DFT results

formula  symmetry  case  functional  remark  result
alpha-bismuth iron oxide  -  +5.4% shear deformation between [0001] and [11$\bar{2}$0]  r²SCAN  doubtful: two programs disagree under PBEsol  directional harmonic mean hole mass ⟨1/m$_h$*⟩⁻¹ 2.058 m_0
Cu$_4$Cd$_2$HfSnS$_8$  No. 38  uniaxial strain ∥ [100]: +0.8%  HSE06  -  first-shell Hf bond distance (max.) 2.397 Å; mean lateral strain ε$_{lat}$ -0.278 %
PdCoFe$_4$  No. 123  -  EAM (force field)  doubtful: it relaxed to a cell whose proportions differ from the given one's by over 8%  VRH shear modulus G 68.69 GPa; Young's modulus (Voigt–Reuss–Hill average) 183.2 GPa; Hill-averaged Poisson ratio 0.334; aggregate compressional wave velocity V$_P$ 5.530 km s⁻¹; polycrystalline transverse sound velocity 2.763 km s⁻¹; Debye temperature from elastic constants 403.6 K
Hf$_2$TiO$_5$  No. 36  under 6 GPa  r2SCAN+D3(BJ)  -  magnetic moment per atom 0.25 μB per atom
CaMgPt$_4$  No. 216  -  HSE06  -  density of electronic states g(E) within roughly 0.2 eV on either side of the Fermi level 0.508 states/eV per atom
Sr$_2$Ca$_2$Bi$_2$Se  No. 139  under 1 GPa  GGA-PBEsol  -  mean atomic volume 33.9 Å^3/atom
NbNi$_2$Cu$_3$Al$_2$  No. 156  -  vdW-DF-cx  -  density of electronic states g(E) within roughly 0.2 eV on either side of the Fermi level 0.507 states/eV per atom
Ni$_4$CrSe$_8$  No. 216  -  PBEsol+DMFT  not the ground state  max. long-lived d moment (PM state) 2.602 Bohr magnetons; max. instantaneous d moment 3.146 Bohr magnetons
K$_2$PdSe$_2$  No. 36  -  r²SCAN  -  optical transition energy (median) 4.180 eV
AgCuCoSn  Pmmm  +3% shear strain between [010] and [100]  r²SCAN  -  mean nearest-neighbour distance 2.605 Å; shortest Cu–neighbor distance in the first coordination shell 2.605 Å; first-shell Cu bond distance (max.) 2.906 Å
V$_4$Ru$_8$Ga$_3$Si  No. 47  -  GGA-PBEsol  -  density of electronic states g(E) within roughly 0.4 eV on either side of the Fermi level 0.560 states/eV per atom
UCo$_5$Si$_3$  No. 123  ε$_{biax}$ = +2.25% in the (001) plane  GGA-PBEsol  -  mean atomic volume 12.6 Å^3/atom
hexagonal tripotassium bismuthide  No. 194  under 4 GPa  LDA  without LO-TO splitting  highest optical phonon frequency at Γ 176 1/cm
B2 lead monosulfide  -  -  HSE06  -  density of electronic states g(E) within roughly 0.2 eV on either side of the Fermi level 0.112 states/eV per atom
rocksalt cadmium monoxide  -  +2% (110) biaxial strain, out-of-plane dimension fixed  PET-MAD-S 1.6 (machine-learned potential)  -  total energy per atom referenced to zero strain 10.22 meV/atom; average in-plane stress (tensile positive) 6.020 GPa
CrGa  Pm-3m  -  GGA-PBEsol  -  density of electronic states g(E) within roughly 0.4 eV on either side of the Fermi level 0.942 states/eV per atom; VRH shear modulus G 35.10 GPa; Young's modulus (Voigt–Reuss–Hill average) 95.44 GPa; largest atomic spin magnetic moment 2.777 Bohr magnetons; Hill-averaged Poisson ratio 0.360